DFT results

| formula | space group | theory | result |
|---|---|---|---|
| Al₆Ge₅ (101̄1)/hexagonal GaN (112̄0) stack | - | r²SCAN+rVV10 | W_sep 2.35 J m⁻²; shortest interatomic distance across the interface 1.85 Å; interfacial dipole shift 0.144 eV |
| In₃AsP₂ | Cc, No. 9 | HSE06 with spin-orbit coupling where it matters, over all directions | me* 0.07 mₑ |
| P4/mmm Ba2Nb5O9(001) on I-42d CuPN2(101) | - | r²SCAN+rVV10 | shortest interatomic distance across the interface 1.99 Å; interfacial dipole shift -2.70 eV |
| Ga₂AsP (100) [zincblende (110)]/SnO₂ (110) | - | r²SCAN+rVV10 with HSE06 band edges | valence band offset (Ga₂AsP relative to SnO₂) 2.74 eV; conduction band offset (Ga₂AsP relative to SnO₂) 1.64 eV |